Simulation summary

According to r²SCAN, a Ga atom (bonded to 4 O; 3.19 Å from the defect) at an O vacancy (charge +2; the missing O was bonded to 2 In and 1 Ga; nearest metals In at 2.4 Å, Ga at 2.5 Å, In at 2.6 Å, Ga at 3.2 Å and In at 3.4 Å) in low-density amorphous structure of InGaZnO4 at 5.24 grams per cubic centimetre (remark: such values missed their lab check; a learned potential made the glass) has a ⁷¹Ga C_Q of -22.4 MHz and a η (EFG) of 0.65.